DFT results

Calculations on In2Cd (I4/mmm, no. 139) (in the Hg2Cd lattice) with GGA-PBEsol (remark: doubtful) yield a mean distance to the nearest neighbour of 2.903 Å.

Calculations on Pd8Ge3Si (P-6m2, no. 187) with r²SCAN yield a density of 10.24 g/cm³, a mean distance to the nearest neighbour of 2.553 Å, a lattice constant a of 4.233 Å, a lattice constant c of 11.47 Å and a mean distance from the Pd site to its first shell of neighbours of 2.795 Å.